First-principles data

- Nb3GaC2 in P63/mmc, Zr substitutional on Nb (ZrNb) (3-fold site), 1 in every 24 substituted: r2SCAN+SOC (remark: doubtful: it includes the strain energy of another functional's geometry) energy of substitution -0.44 eV
- Pt2Si3 in P63/mmc, Re substitutional on Pt (RePt), 6.25% Re doping: r2SCAN meta-GGA mean density of states in a window of roughly ±0.4 eV centred on EF 0.258 states/eV per atom
- As2OSeS in C2/m: HSE06+D3 theoretical energy gap 1.80 eV
- CdVO3 in Pnma, (100) face, 7.1 Å thick film: HSE06 hybrid DFT electron affinity 2.65 eV
- BeP2 (beryllium diphosphide) in C2/c, (001) face, 11.2 Å thick film: r2SCAN meta-GGA electron affinity 3.71 eV
- W2SO5 in P4mm: GGA-PBEsol harmonic average of the effective mass of holes over crystal directions 1.255 mₑ, Hill shear modulus 40.04 GPa, Hill-averaged Young's modulus 96.56 GPa, Poisson's ratio νH in the Hill approximation 0.206, largest normal-mode wavenumber at the simulation cell's Brillouin-zone center 1047 cm⁻¹
- Na2H4InO4Cl in P4/nmm: SevenNet-l3i5 (machine-learned potential) formation energy -1.34 eV per atom
- ordered NiSe0.5S1.5 in P-3m1: optB88-vdW (remark: doubtful: it includes the strain energy of another functional's geometry) formation energy -0.38 eV per atom
- Pd2Au3CuSn6 in C2/m: r2SCAN meta-GGA cell length a 21.98 Å, b-axis lattice constant 4.175 Å, unit-cell parameter c 5.523 Å, density 10.35 g/cm³, average nearest-neighbour interatomic distance 2.742 Å, interaxial angle β in the conventional cell 90.06 °
- RbCuCl3 (rubidium copper trichloride) in I4/mcm, (100) face, 14.1 Å thick film: PBEsol+D3(BJ) work function 6.35 eV
- Cd6ZnTe7 in R3m, neutral Cd antisite on the Te site (CdTe) (site 7 of 7), supercell of 42 atoms: HISS+SOC theoretical max. energy gap near EF 1.060 eV, theoretical highest occupied to lowest unoccupied eigenvalue gap 0.053 eV
- Tl4ZrTe4 in P-1: r2SCAN meta-GGA theoretical energy gap 0.67 eV
- AuAl8 in I4/mmm, (001) surface, 6.0 Å film: r2SCAN meta-GGA surface energy γ 1.06 J/m²
- Rb2AuCuTe2, thin film exposing the (100) face, thickness ≈ 8 Å, indices referred to the ordered cell, Cs substituted for the outermost Rb: GGA-PBEsol ionization potential (IP) 3.16 eV
- Mg2Zn3S4O in C2: r2SCAN meta-GGA harmonic average of the effective mass of holes over crystal directions 0.611 mₑ, Hill shear modulus 30.84 GPa, Hill-averaged Young's modulus 81.95 GPa, mixing energy relative to Mg2Zn3O5 and Mg2Zn3S5 in the C2 structure 22.53 meV per atom, Poisson's ratio νH in the Hill approximation 0.329, aggregate compressional wave velocity VP 5.886 km/s
- La3RhAg2In3 in P-62m, (10-10) face, 19.5 Å thick film: r2SCAN meta-GGA surface energy γ 0.85 J/m²